Computed values

When Y2Mg3Zn3 (space group R3m, #160) is calculated with linear response in r2SCAN, the electron-phonon coupling λ is 0.30.